Computed values

Q: What does PBE give for TiNbGeSi3 (C2) (+0.5% uniaxial strain along [100])?
A: The calculated energy gap is 0.00 eV.

Q: What does PET-OMat-S (machine-learned potential) give for MnCoPd3Ni3 (P-4m2, #115) (remark: without LO-TO splitting)?
A: The highest-frequency Γ mode without LO–TO splitting is 247 1/cm.

Task: estimate the PBEsol result for WVS4 (P-6m2, #187) (on the lattice of WMoS4).
Answer: net magnetic moment μ 0.11 Bohr magnetons per atom

Task: estimate the r²SCAN result for KMgNiO6I (P312, #149).
Answer: calculated energy gap 2.47 eV

Q: What does PBE give for BaNi2PbSi (I4mm, #107) (on the lattice of BaNi2GeSi)?
A: The near-Fermi-level density of states (DOS, window half-width ≈ 0.2 eV) is 0.701 states/eV per atom.

Task: estimate the optB88-vdW result for 1T-HfSe2 (P-3m1, #164) (remark: without LO-TO splitting).
Answer: highest-frequency Γ mode without LO–TO splitting 208 1/cm

Task: estimate the PBEsol result for ordered RuCoZnSi0.5Ge0.5 (P-4m2, #115) (+2.25% shear strain between [100] and [001]).
Answer: ⟨d_NN⟩ 2.462 Å, minimum first-shell distance around Co 2.439 Å and largest Co–ligand distance in the first coordination shell 2.950 Å

Task: estimate the PET-OMat-S (machine-learned potential) result for VNiSi (F-43m, #216).
Answer: V/N 13.6 Å³ per atom

Q: What does r²SCAN give for Hf5ZrN6 (P2/m, #10) (+1% biaxial strain in the (001) plane)?
A: The V/N is 11.7 Å³ per atom.

Q: What does GLLB-SC give for hexagonal ZnS (-1% biaxial strain in the (0001) plane)?
A: The calculated min. direct gap is 3.741 eV.
Measurements on unstrained ZnS (2H, P63mc) find a band gap of 3.91 eV (2 K, gap at Gamma).

Task: estimate the PBEsol result for ordered Sn0.5Si0.5O2 (C2, #5) (at 2 GPa).
Answer: electron effective mass 0.57 m_e

Task: estimate the HSE06@PBE result for CdIn2Se4 (Aem2, #39) (on the lattice of ZnIn2Se4).
Answer: calculated energy gap 1.44 eV
When unstrained CdIn2Se4 (α, P-42m) is measured, the band gap is 1.55 eV (indirect, photoconductivity).

Task: estimate the PBEsol result for YAlO3 (R-3c, #167) (+0.5% biaxial strain in the (0001) plane).
Answer: unit-cell parameter a 5.283 Å, cell length c 12.56 Å, D_calc 5.377 g cm⁻³, ⟨d_NN⟩ 1.962 Å, minimum first-shell distance around Al 1.894 Å and largest Al–ligand distance in the first coordination shell 1.894 Å
When unstrained YAlO3 (perovskite, Pnma) is measured, the density is 5.37 g/cm³ (single crystal).

Task: estimate the PBEsol result for GeHfO4 (Cmmm, #65).
Answer: electron effective mass 0.33 m_e

Q: What does rev-vdW-DF2 give for SnPbCl4 (P2/m, #10)?
A: The formation energy from the elements is -1.20 eV/atom.

Q: What does r²SCAN+D3(BJ) give for ordered GaTe0.75Se0.25 (P-3m1, #164) (P-3m1 order with 17% unlike pairs)?
A: The electron effective mass is 0.15 m_e.